Calculated properties

Ni5Co [P-62m] by SevenNet-0 (machine-learned potential) => bulk modulus B 221 GPa